Calculated properties

Task: estimate the HSE06 on r2SCAN geometries result for an O atom (bonded to 2 In and 2 Zn; 2.10 Å from the defect) at interstitial H (charge -1; as a hydroxyl; nearest metals Zn at 2.3 Å, In at 2.4 Å, Zn at 2.4 Å, Zn at 2.5 Å and Zn at 2.8 Å) in amorphous InGaZnO4 (remark: such values missed their lab check; a learned potential made the glass; it may ionize in a larger cell; metals trap two of the electrons, and in HSE06 such forms are almost never as stable as charge +1; includes a lasting rearrangement of the glass).
Answer: C_Q(¹⁷O) 1.19 MHz